W2N (I41/amd), W migration by the vacancy mechanism, self-diffusion; HSE06 on r²SCAN geometries (remark: not checked against measurements; may be off by 1 eV or more, as the host rearranges round the W vacancy; the host's order may not be its lowest; two searches gave different forms of the vacancy; a hybrid on so coarse a k-mesh is unreliable in a metal; activation energies built on it missed their lab check); 3D migration barrier: 5.52 eV
reaction MoH2(EtCp)2* + O* → MoH2(cyclo[C(CHCH3)CHCHCHCH])(EtCp)* + OH* on Mo(110); rev-vdW-DF2 (remark: this method puts whole depositions too far uphill); reaction energy with each species adsorbed separately: 0.37 eV
β-Si3N4, As_Si, q = -1, As relaxed into a vacancy–As_i-like complex, phonon–electron scattering omitted, n_def = 1 × 10^20 cm^-3, directional avg.; HSE06 (partly with r²SCAN force constants) + T-matrix and Boltzmann transport (remark: the same calculation in r2SCAN missed its lab check on dopants that give free carriers; the defect's scattering is probably a little low; may not be converged in the phonon mesh; this method makes the pure crystal's conductivity far too high; a defect's relative effect may be much too large); κ_L reduction at 300 K: 60 %
interstitial Cu in amorphous MgSiO3, q = -1, average of the lowest-energy sites of the cells; r2SCAN (remark: a learned potential made the glass); atoms-in-molecules (AIM) charge on Cu: -0.28 e; total magnetization: 0 μB
elementary step RhCl(CO)2* + O* → RhCl(CO)* + CO2* on Rh(111); harmonic transition-state theory on r²SCAN+rVV10//rev-vdW-DF2 (remark: the same calculation in rev-vdW-DF2 missed its lab check on barriers; the saddle is only one stage's, and another may be higher; a lower path, on which other bonds change too, may exist; DFT didn't follow the whole path; the slab's lower magnetic state isn't used); 200 °C forward rate constant per site at unit coverages, log10(k/s⁻¹): -6.2; 300 °C forward rate constant per site at unit coverages, log10(k/s⁻¹): -2.7; 400 °C forward rate constant per site at unit coverages, log10(k/s⁻¹): -0.3; log₁₀(k_−1/s⁻¹), reverse step, per site with θ = 1 for each reacting adsorbate, T = 300 °C: 2.0
gas-phase reaction SiH2Cl2 → SiHCl + HCl; transition-state theory on ωB97M(2)//PBE0-D3(BJ) (remark: not checked against measurements); log10 of the first-order rate coefficient at the high-pressure limit, in s⁻¹, at 200 °C: -19.4; log10 of the first-order rate coefficient at the high-pressure limit, in s⁻¹, at 300 °C: -13.5; log10 of the first-order rate coefficient at the high-pressure limit, in s⁻¹, at 400 °C: -9.3
1H-WSe2 monolayer, free-standing, with one top-side Se point vacancy and one Pd atom; HSE06+rVV10 on r²SCAN+rVV10 geometries (remark: not checked against measurements); through-layer migration barrier for an atom landing on the upper face, relative to its landing site: 5.52 eV; penetration barrier from below, relative to the landing site: 3.06 eV
GaN, Pt_Ga, 1×10^20 uncharged defects per cm³, each with 3 unpaired electrons, mean over directions; PBEsol (partly with r²SCAN force constants) + T-matrix and Boltzmann transport (remark: the same calculation in r2SCAN missed its lab check; leaves out scattering by the defect's spin or reorientation); phonon thermal conductivity k_ph at 300 K for a Casimir length of 20 nm: 16.4 W/m·K; phonon thermal conductivity k_ph at 300 K for a Casimir length of 100 nm: 35.1 W/m·K; phonon thermal conductivity k_ph at 300 K for a Casimir length of 1000 nm: 58.2 W/m·K
Ti2N (P42/mnm), Ru_Ti; r2SCAN; local magnetic moment on Ru: 0.0 μB; defect relaxation volume: -2.1 Å3; minimum Ru-N distance: 2.04 Å
α-cristobalite SiO2(101) slab terminated with F at an areal density of 4.9 nm⁻², etch step (*O)SiF3 + H2O(g) → *OH + SiF3(OH)(g) (H2O breaking the last Si-O back bond; once the site has reacted with 2 HF), computational cell spanning 1.63 nm² in the surface plane; transition-state theory on rev-vdW-DF2//r²SCAN+rVV10 (remark: r2SCAN+rVV10 missed its lab check on barriers); log10 of the elementary-step rate per free surface site in s⁻¹ from the gas at p = 1 Torr and T = 25 °C: -10.4; log10 of the elementary-step rate per free surface site in s⁻¹ from the gas at p = 1 Torr and T = 250 °C: -5.2; log10 of the elementary-step rate per free surface site in s⁻¹ from the gas at p = 1 Torr and T = 600 °C: -2.2; log10 of the forward rate constant (s⁻¹) at 25 °C, starting from the adsorbed reactant: -7.7; log10 of the forward rate constant (s⁻¹) at 250 °C, starting from the adsorbed reactant: 0.7; log10 of the forward rate constant (s⁻¹) at 600 °C, starting from the adsorbed reactant: 5.2
Cu (Fm-3m), In replacing Cu at the peak of the γ-surface path for a 1/6[11-2] displacement on (111); r2SCAN; QTAIM charge of In in the site adjacent to the fault plane: 0.41 e; nearest-neighbor distance of In on the site nearest the fault plane: 2.571 Å; QTAIM charge of In at a site remote from the fault: 0.42 e; In nearest-neighbour distance far from the fault plane: 2.602 Å; defect relaxation volume away from the fault, in the bulk-like region: 9.8 Å3
gaseous CrMe⁺, quintet, cation of: methylchromium; ωB97X-D3(BJ); Hirshfeld partial charge on chromium: 1.02 e; Hirshfeld charge of the methyl ligand: -0.02 e; unpaired spin population on chromium from Hirshfeld analysis: 4.14; integrated Hirshfeld spin density on the methyl group: -0.14
bare C54-TiSi2(001) slab, MoO2Cl2 adsorbed on a full inhibitor layer of butanethiol (bound by BuSH → C4H9S* + H*; 5.1 per nm²), 1.57 nm² periodic slab, gas held at 10 Pa; transition-state theory on optB88-vdW//r²SCAN+rVV10 (remark: not checked against measurements; the slab has a lower form; with estimated vibrations); log10 of the equilibrium site occupancy (fraction of sites) by the intact molecule at 400 °C, neglecting reactions: -7.6
gas-phase ion-pair production with cation rearrangement (e⁻ + SnCl3(NiPr2) → SnCl3⁻ + NiPr2⁺ + e⁻); ωB97M-V//ωB97X-D3(BJ) (remark: not checked against measurements); 0 K thermochemical threshold energy: 3.55 eV
freestanding (112)-oriented tetragonal ZrO2 (P42/nmc) thin film with a thickness of 8 cation layers, indexed with a = 3.6 Å, b = 3.6 Å, c = 5.2 Å, 1 × (O → 2 Cl) per 37 Å² surface cell on each side; r²SCAN+rVV10 (remark: the same calculation in HSE06 missed its lab check; it may have no barrier to the lower form; only metastable; the k-mesh can miss a band edge); ionization energy from the bulk VBM averaged over both surfaces: 9.16 eV
polar orthorhombic HfO2 (space group 29) with a cation-site Ce fraction of 6.25%, Hf30Ce2O64 SQS supercell, one configuration, matched to the polar phase's (111) plane at -1% biaxial strain, own lowest-energy orientation; LDA (remark: not checked against measurements); minimum pseudocubic lattice parameter: 4.992 Å; intermediate axis length of the pseudocubic unit cell: 5.016 Å; longest pseudocubic lattice parameter: 5.173 Å
zinc-blende GeSi, Mn_Si; HSE06 (remark: unreliable, as a larger cell changes the relaxation energy greatly; this method missed its lab check on levels); avg. phonon energy (e⁻ capture at q = 0): 33 meV
a Si dangling bond (backed by two N and one O) with B in place of the Si near the interface of Si4O5N2 on Si(001), 4.1 Å into the amorphous Si4O5N2 from interface 1; HSE06 (remark: one site in one model); net spin polarization N↑ − N↓ in charge state 0: 0.00 μB; nearest-neighbor distance of the B atom, to O, charge state 0: 1.369 Å; partial charge of the boron atom from intrinsic atomic orbitals, charge state 0: 0.56 e
bcc W(110)/W(110) interface with 7 × 10¹⁴ H atoms/cm² between the two sides, sequence from the lowest layer up, close-packed atomic rows parallel to each other; RPBE (remark: the same calculation in r2SCAN missed its lab check; an idealized interface); interface-stack work of separation, weakest plane: 5.01 J m-2
Ta (Im-3m), Co on Ta's site; RPBE; local magnetic moment on the solute atom: 0.0 μB; change in total magnetic moment due to the defect: 0.0 μB
amorphous InGaZnO4 (cooled at 270 K/ps), O atom (bonded to 1 In, 1 Ga and 2 Zn; 2.70 Å from the defect) at an O vacancy holding one H (charge -1; as H on metal; the missing O was bonded to 2 In and 2 Zn; nearest metals Zn at 1.8 Å, In at 2.1 Å, Zn at 2.1 Å, In at 2.4 Å and Ga at 3.3 Å); r2SCAN (remark: such values missed their lab check; a learned potential made the glass; it may ionize in a larger cell; metals trap two of the electrons, and in HSE06 such forms are almost never as stable as charge +1); ¹⁷O NMR quadrupolar coupling parameter C_Q: 4.70 MHz; electric field gradient asymmetry parameter: 0.53
H-passivated Si0.75Ge0.25(001)-2×1, except at the reaction site, pseudomorphic to Si with −1.0% in-plane strain, reaction SiH2Cl2(g) → SiH2Cl* + Cl* (dissociative adsorption) at the two atoms of one dimer (bare Si and bare Si), cell cross-section 2.36 nm² parallel to the surface; transition-state theory on r²SCAN+rVV10 (remark: this method missed its lab check on barriers; one random arrangement of the alloy); base-10 logarithm of the rate constant (s⁻¹) at 800 °C, with the adsorbed state as the initial state: 11.5; base-10 logarithm of the rate constant (s⁻¹) at 1000 °C, with the adsorbed state as the initial state: 11.5
the gas-phase dissociation AlCl(OMe)⁻ → AlCl⁻ + OCH3; ωB97M-V//ωB97X-D3(BJ) (remark: not checked against measurements); dissociation energy (T = 0 K): 4.62 eV
the gas-phase ion-pair formation e⁻ + PH2Cl → PH2⁺ + Cl⁻ + e⁻; CCSD(T)//ωB97X-D3(BJ) (remark: not checked against measurements); 0 K thermochemical threshold energy: 9.51 eV
2H-MoS2 (P63/mmc), P_i, atoms exchanged with reservoirs of the pure elements; HSE06 (remark: a lower state may be missing; not checked against measurements); formation energy with the Fermi level at midgap: 2.85 eV; favoured charge state with the Fermi energy at the middle of the band gap: -1 e; defect formation energy ΔH_D,q (q = 0, E_F = E_V): 3.40 eV; defect formation energy ΔH_D,q (q = -1, E_F = E_V): 3.57 eV
OH/ZrSi2(021) adlayer (Si-terminated substrate, axes c < a < b), 0.92 nm² of surface per periodic cell; rev-vdW-DF2 (remark: not checked against measurements; the surface itself rearranges; may be far too high, as forms that rebuild the surface were set aside); integral formation energy per adsorbate at 15.3 nm⁻², H2O(g)/H2(g) references: -1.12 eV; integral formation energy per adsorbate at 19.7 nm⁻², H2O(g)/H2(g) references: -0.93 eV
cubic BAs, Ni_B; G₀W₀@r²SCAN + r²SCAN relaxation energies (remark: less sure for a partly filled d or f shell; not converged with the cell's size; not checked against measurements); charge-state transition level (+/0) referenced to the VBM: 0.36 eV
rutile (TiO2), Ce_Ti; r2SCAN; net atomic charge of Ce from Bader analysis, defect charge state +2: 2.40 e; net atomic charge of Ce from Bader analysis, defect charge state 0: 2.42 e
gas-phase reaction ZrCl3(NSi2H6) → ZrCl3 + NSi2H6, NSi2H6: disilylamido; a collision-limit estimate on r²SCAN-D4//PBE0-D3(BJ) (remark: not checked against measurements); log10 of an upper bound on the high-pressure rate constant in s⁻¹ at 200 °C: -28.0; log10 of an upper bound on the high-pressure rate constant in s⁻¹ at 300 °C: -19.7; log10 of an upper bound on the high-pressure rate constant in s⁻¹ at 400 °C: -13.9
O-precovered Ru(0001) (0.25 ML, hcp sites, 2×2), In atom (bonded to 3 Ru of the surface) of reacted InCl3 (split into In (on Ru) and 3 × Cl (on Ru)), adsorbed at a surface density of 0.99 × 10¹⁴ per cm²; PBEsol ΔSCF on r²SCAN+rVV10 geometries (remark: not checked against measurements; other products may be lower); E_B(In 3d5/2) + Φ(adsorbate-free surface) − E_B(In 3d5/2 of In bonded to 3 Cl in gas-phase InCl3): -3.94 eV
Sn in place of one Ni atom 0.5 Å below the Ni/Si-terminated NiSi(111) surface, axes b < a < c; rev-vdW-DF2 (remark: this method missed its lab check on pure metals; a host atom moved far off its site); substitution energy (Sn taken from solid α-Sn, Ni returned to ferromagnetic solid Ni): 0.65 eV
ionizing electron–Co(CO)2(NO) collision in the gas phase that yields the Co(CO)(NO) cation, a neutral CO fragment and 2 free electrons; CCSD(T)//ωB97X-D3(BJ) (remark: not checked against measurements; some of this molecule's thresholds have a large triples correction); 0 K thermochemical threshold energy: 9.08 eV